DFT results

ωB97M-V//ωB97X-D3(BJ) run on the gas-phase dissociation SnF2Br⁻ → SnF2⁻ + Br (remark: not checked against measurements) finished: D(0 K) = 4.02 eV
HSE06 ΔSCF on r²SCAN+rVV10 geometries run on amorphous HfO2 with 6.7 OH per nm², O atom (bonded to H and C, and to Hf of the surface; donating an H bond to O) of intact adsorbed MeOH, coverage 0.84 per nm² (remark: not checked against measurements; one small patch, and a learned potential made the glass) finished: O 1s BE shift from O bonded to H and C in methanol vapor = -1.41 eV
HSE06 (partly with r²SCAN force constants) + T-matrix and Boltzmann transport run on B3 AlP, Zr atom occupying an Al lattice site (ZrAl), [defect] = 1×10²⁰ cm⁻³, q = +1, ignoring scattering from mobile carriers (remark: the same calculation in r2SCAN missed its lab check on dopants that give free carriers; the defect's scattering is probably a little low; from a small supercell, whose images affect the defect strongly) finished: κL (300 K, defect IFC perturbation only) = 58.1 W/mK
PBE0-D3(BJ) run on the gas-phase reaction TiI4 + HF → TiFI3 + HI finished: absolute wavenumber of the transition state's imaginary normal mode = 680 cm-1, F-H distance of the breaking bond at the TS = 1.221 Å, Ti-I distance of the breaking bond at the TS = 3.049 Å, interatomic distance between iodine and hydrogen in the transition state, for the bond that forms = 1.818 Å, interatomic distance between titanium and fluorine in the transition state, for the bond that forms = 1.934 Å
HSE06 on r²SCAN geometries run on amorphous Ga-Zn oxide (Ga:Zn = 1:2), H atom (neighbours Zn at 1.83 Å (which has 3 O), Ga at 1.85 Å (4 O), Zn at 1.87 Å (3 O); nearest O at 2.40 and 2.70 Å) at an O vacancy holding two H (charge +2; as one H on metal and a hydroxyl; the missing O was bonded to 1 Ga and 3 Zn; nearest metals Ga at 1.9 Å, Zn at 1.9 Å, Zn at 2.1 Å, Zn at 2.8 Å and Zn at 3.3 Å) (remark: such values missed their lab check, which had only other elements; a learned potential made the glass) finished: ²H NMR quadrupolar coupling parameter C_Q = 0.032 MHz, asymmetry ηQ of the quadrupole coupling tensor = 0.79
scalar-relativistic CCSD(T) run on isolated Tc⁰–Hg⁰ atom pair, lowest potential curve found, separated-atom asymptote set to zero (remark: not checked against measurements) finished: potential energy of interaction with the atoms 2.6 Å apart = 0.360 eV
RPBE run on the Si vacancy on Si-terminated C49 TiSi2(110), top atoms shifted to the lowest form found in the cut's own cell (remark: the same calculation in r2SCAN missed its lab check on pure metals' adatoms; uses lower magnetic states in which it wasn't relaxed; this form of the face wouldn't be stable in equilibrium) finished: migration barrier parallel to [001] = 0.72 eV, ΔE_mig (∥ [001], relative to lowest metastable state on path) = 0.41 eV
HSE06 run on 4H-SiC in P63mc, Ir on Si's site, on the 2b site with 4 C neighbours at a mean 1.89 Å (remark: spin-orbit coupling matters here, and is left out; less sure for a partly filled d or f shell; the host's gap may be too narrow) finished: (0/+1) level relative to the valence band maximum = 1.76 eV, (0/+1) level's depth below the conduction band minimum = 1.38 eV, (-1/0) level relative to the valence band maximum = 2.33 eV, (-1/0) level's depth below the conduction band minimum = 0.81 eV, (-2/-1) level relative to the valence band maximum = 2.77 eV, (-2/-1) level's depth below the conduction band minimum = 0.37 eV
transition-state theory on optB88-vdW//r²SCAN+rVV10 run on bare W(110), (cyclopentadienyl)tris(dimethylamido)hafnium adsorbed on a full inhibitor layer of 1-hexyne (bound by BuCCH → C6H9* + ½ H2; 5.4 per nm²), 1.48 nm² cell (remark: not checked against measurements; with estimated vibrations) finished: log10 of the molecular desorption rate constant in s⁻¹ at 150 °C = 10.5, log10 of the molecular desorption rate constant in s⁻¹ at 250 °C = 12.1
rev-vdW-DF2 run on NH2 adlayer on the Si-terminated (10-11) surface of hexagonal MoSi2, surface cell area 1.07 nm² (remark: the surface itself rearranges; may be far too high, as forms that rebuild the surface were set aside) finished: work function of the adsorbate-covered surface at 16.9 per nm² = 2.60 eV, average Bader charge per adsorbate at a coverage of 16.9 nm⁻² = -0.76 e
r²SCAN-D4//ωB97X-D3(BJ) run on gas-phase dissociative electron attachment e⁻ + SiMe3(OiPr) → SiMe3 + OiPr⁻ (remark: not checked against measurements) finished: thermochemical threshold at 0 K = 3.11 eV
r²SCAN+rVV10 run on Pca2₁ Hf0.5Zr0.5O2 with 3.12% Ca on cation sites, compensated by vacancies on 1.56% of O sites, film orientation (111), +3% biaxial strain, Zr16Hf15CaO63 simulation cell, one quasi-random structure finished: average transverse effective charge Z*T of Ca = 2.52 e, average transverse effective charge Z*T of Hf = 5.21 e, average transverse effective charge Z*T of Zr = 5.30 e, average transverse effective charge Z*T of O = -2.63 e